First-principles data

ferroelectric Pca2_1 Hf0.5Zr0.5O2(001) film sandwiched between W(110) electrodes under short-circuit conditions, 8 cation monolayers, ordered alloy, bcc W adapted to the film's in-plane lattice, sharp single-domain model, polarization taken relative to cubic fluorite, top interface with all outermost cations substituted by Ta and 1/2 additional O per outermost cation, polarization pointing from the top interface toward the bottom
functional: RPBE on r2SCAN+rVV10 geometries
remark: not checked against measurements
electron barrier shift ΔΦ_e at the upper interface (nonstoichiometric minus stoichiometric): 0.43 eV